BEEF-vdW on rev-vdW-DF2 geometries gives an ordered monolayer of the carboxylic acid C9H18O2 (R-COOH → RCOO* + ½ H2, R = octyl) on adsorbate-free Cu(111) surface (1-molecule cell, 4.55 molecules/nm²) (remark: this kind of calculation missed its lab check; such changes were mostly too negative) a work-function modification Δϕ due to the coating of -0.87 eV.